{"compound": "MgCdZnTe3", "system": "(010) film, about 9 Å thick (on the ordered crystal's own axes)", "method": "GAM", "CBM depth below vacuum [eV]": 3.37}
{"compound": "zirconium fluoride", "space_group": "Ccce, No. 68", "system": "freestanding sheet, 3-layer-thick film", "method": "DFT (LDA)", "CBM depth below vacuum [eV]": 4.59}
{"compound": "anatase TiO2", "space_group": "I41/amd", "system": "(110) surface, 6.7 Å film", "lab value": "TiO2 (anatase, I41/amd): electron affinity 3.9 eV", "method": "DFT-PBEsol", "CBM depth below vacuum [eV]": 4.31}
{"compound": "Bi2O2Se", "space_group": "C2/c", "system": "(001) surface, 11.5 Å film", "method": "vdW-DF3-opt1", "CBM depth below vacuum [eV]": 4.37}
{"compound": "K₂VBr₆ (001) surface", "space_group": "C2/m, No. 12", "system": "film thickness 11.8 Å", "method": "r²SCAN+D3(BJ)-ATM", "CBM depth below vacuum [eV]": 5.52}
{"compound": "BaZnGe", "system": "(112̄0) slab, thickness ≈ 9 Å, Ca substituted for the outermost Ba", "method": "r²SCAN-L", "CBM depth below vacuum [eV]": 3.72}
{"compound": "GaB₂As₂Sb (100) surface", "space_group": "Imm2, No. 44", "system": "film thickness 7.1 Å", "method": "r²SCAN+SOC", "CBM depth below vacuum [eV]": 4.38}
{"compound": "AgBS₂", "system": "(001) slab, ca. 9 Å thick, in the ordered crystal's own setting, outermost S sites occupied by Se", "method": "DFT-r2SCAN", "CBM depth below vacuum [eV]": 4.14}
{"compound": "Ca₂SCl₂", "space_group": "R3̄m, No. 166", "system": "freestanding sheet, 1 layer thick", "method": "r²SCAN+D4", "CBM depth below vacuum [eV]": 3.16}
{"compound": "BaScTe₃ (001) surface", "space_group": "C2/m, No. 12", "system": "film thickness 8.1 Å", "method": "DFT-PBEsol", "CBM depth below vacuum [eV]": 4.30}
{"compound": "Cs2TiF4Cl2", "space_group": "C2/m", "system": "(010) surface, 3.4 Å film", "method": "DFT-PBEsol", "CBM depth below vacuum [eV]": 3.44}
{"compound": "CsNa₂TaS₄ (100) surface", "space_group": "I4̄2m, No. 121", "system": "film thickness 14.4 Å", "method": "DFT-r2SCAN", "CBM depth below vacuum [eV]": 3.48}
{"compound": "Zr₅Te₄ (001) surface", "space_group": "I4/m, No. 87", "system": "film thickness 3.8 Å", "method": "DFT-HSE06", "CBM depth below vacuum [eV]": 3.46}
{"compound": "Cd₅SSe₄ (100) surface", "space_group": "Immm, No. 71", "system": "film thickness 3.9 Å", "method": "DFT-r2SCAN", "CBM depth below vacuum [eV]": 3.92}
{"compound": "M-type yttrium tantalate (110) surface", "system": "film thickness 14.2 Å", "method": "HSEsol", "CBM depth below vacuum [eV]": 0.96}
{"compound": "B₄CO₄", "system": "(110) slab, ca. 12 Å thick, in the ordered crystal's own setting, outermost O sites occupied by S", "method": "BLYP", "CBM depth below vacuum [eV]": 3.72}